Simulation summary

compound & symmetry & system & theory & remark & result \\
\hline
Al substituting for Hf paired with an O vacancy at the 180° domain wall on (010) in polar orthorhombic (Pca2₁) Hf$_{0.5}$Zr$_{0.5}$O$_2$ & - & one defect pair of net charge +1 per 53 Å² of wall, located at (0, 0, 0) and (0.25, -0.25, -0.25) of the non-polar parent cell, 3-coordinate oxygen site, cation species alternating plane by plane along c, tetragonal pattern conserved, polar layers in registry & PBEsol on r2SCAN+rVV10 geometries & not checked against measurements; uncorrected for its images' field, which can attract the wall & magnitude of the defect energy difference between the two domains 0.072 eV \\
4H-silicon carbide & No. 186 & Zn-for-C substitution (Zn$_\text{C}$), 4H, hexagonal C site, charge state -1, 1 unpaired electron & DFT (PBEsol) & rough, as its electronic state depends on the k-points & d_Zn–Si (2 nearest Si) 2.13 angstrom; zinc–silicon separation for the 3rd to 4th closest neighbouring silicon atoms 2.13 angstrom \\
amorphous InGaZnO4 (cooled at 270 K/ps) & - & O atom (bonded to 1 In and 2 Zn; to 1 In and 3 Zn without the defect; 2.76 Å from the defect) at an O vacancy (charge +2; the missing O was bonded to 1 In, 1 Ga and 1 Zn; nearest metals Zn at 2.0 Å, In at 2.3 Å, Ga at 2.5 Å, Zn at 3.1 Å and In at 3.3 Å) & HSE06 on r2SCAN geometries & such values missed their lab check; a learned potential made the glass; the sign means little, as η is near 1 & ¹⁷O quadrupole coupling constant (C_Q) -5.62 MHz \\
ligand detachment step Ru(CH$_3$C(O)CHC(CH$_2$)O)(CH3COCHCOCH3)* → Ru(CH3COCHCOCH3)* + CH$_3$C(O)CHC(CH$_2$)O* on Ru(10$\bar{1}$1) & - & acac: acetylacetonate & harmonic transition-state theory on r2SCAN+rVV10//rev-vdW-DF2 & the same calculation in rev-vdW-DF2 missed its lab check on barriers; close to its periodic image, so may depend on the cell's size & log10 k$_b$ (s⁻¹ per site, unit coverages) at 300 °C -2.5 \\
densified a-SiO$_2$ & - & one HF molecule, at one supercell's bottleneck, ringed by 10 Si and 10 O atoms and centred 1.78 Å from the nearest atom of the empty host, with a closest H–O contact of 1.57 Å & transition-state theory on r2SCAN+rVV10 & not checked against measurements; the glass is a bond-switching model; uncertain by an order of magnitude or more; a real film may be far more permeable & log10 permeability coefficient (mol m⁻¹ s⁻¹ Pa⁻¹) for that cell at 200 °C, dilute gas -21.8; log10 permeability coefficient (mol m⁻¹ s⁻¹ Pa⁻¹) for that cell at 400 °C, dilute gas -19.9; log10 permeability coefficient (mol m⁻¹ s⁻¹ Pa⁻¹) for that cell at 900 °C, dilute gas -17.8 \\
the reaction N(CH3)2* + HI* → HN(CH3)2* + I* on Mo(110) & - & - & optB88-vdW//rev-vdW-DF2 & not checked against measurements & reaction energy for separately adsorbed reactants and products -1.72 eV \\
non-crystalline In–Ga–Zn oxide with [In]:[Ga]:[Zn] = 1:3:2 & - & O atom (bonded to 1 In and 2 Ga; 3.32 Å from the defect) at interstitial H (charge -1; as H on metal; nearest metals Ga at 1.6 Å, Zn at 2.0 Å, Ga at 2.6 Å, Ga at 2.9 Å and Ga at 3.0 Å) & HSE06 on r2SCAN geometries & such values missed their lab check; a learned potential made the glass; usually not the lowest form at this charge & ¹⁷O quadrupole coupling constant (C_Q) 5.31 MHz \\
single Na atom on suspended graphene with one C vacancy and N substituted at all 3 rim sites & - & - & r2SCAN+rVV10 & this method missed its lab check & maximum binding energy over all sites, relative to the free atom (positive = bound) 3.39 eV; ΔE$_{TS}$ for atom permeation, referenced to the gas-phase atom 1.15 eV; lowest-energy-site energy with respect to bulk sodium -2.26 eV; ΔE$_{TS}$ for passing through the sheet (ref. bulk Na) 2.28 eV; ΔE at the most stable site, relative to an adatom on the defect-free sheet -2.47 eV; transition-state energy for passing through the sheet, relative to an adatom on the pristine sheet 2.07 eV \\
m-hafnia & - & interstitial Ti atom (Ti$_\text{i}$), charge +1, spin 1/2, about Ci symmetry, nucleus: Hf with 7 O at 2.03 to 2.24 Å, 3.3 Å from the atom with the most spin, mean of 2 alike & PBEsol on HSE06 geometries & hardly checked against measurements for such a metal; the isotropic part lacks core polarization & ¹⁷⁷Hf Fermi contact hyperfine interaction 2.33 MHz; b(¹⁷⁷Hf) in A∥ = a + 2b 0.24 MHz \\
H-covered Si(100)-(2×1) at 1 ML (one H per dimer atom) & - & reaction Si-H* + ZrCl4 → Si-ZrCl3* + HCl (ligand exchange on a hydrogen-ended surface), surface supercell of 1.18 nm² & transition-state theory on r2SCAN+rVV10 & not checked against measurements; the products lie above the transition state & log10 of the rate in s⁻¹ per unoccupied site for gas-phase reactant at 1 Torr crossing the barrier at 100 °C -14.4; log10 of the rate in s⁻¹ per unoccupied site for gas-phase reactant at 1 Torr crossing the barrier at 200 °C -10.9; log10 of the rate in s⁻¹ per unoccupied site for gas-phase reactant at 1 Torr crossing the barrier at 300 °C -8.6; log10 of the rate in s⁻¹ per unoccupied site for gas-phase reactant at 1 Torr crossing the barrier at 400 °C -7.0; log10 k (s⁻¹) for barrier crossing from the adsorbed state, 100 °C -8.5; log10 k (s⁻¹) for barrier crossing from the adsorbed state, 200 °C -3.9 \\
polar orthorhombic (Pca21) HfO2 with Si on 6.25% of the cation sites & - & clamped to the polar phase's (001) plane at +1% biaxial strain, in its own lowest orientation, one quasi-random Hf30Si2O64 cell & DFT (PBEsol) & not checked against measurements & shortest pseudocubic lattice parameter 4.963 angstrom; middle pseudocubic lattice parameter 5.038 angstrom; largest of the three pseudocubic cell lengths 5.317 angstrom \\
substitutional Mg at the Ni site 2.1 Å below the Al/Ni-terminated NiAl(110) surface & - & - & rev-vdW-DF2 & this method missed its lab check on pure metals & energy to replace one nickel atom with magnesium, using solid magnesium and ferromagnetic solid nickel as reservoirs 1.77 eV; segregation energy E$_{seg}$ with respect to the same type of site at a depth of 4.2 Å (negative if this site is favoured) -0.33 eV \\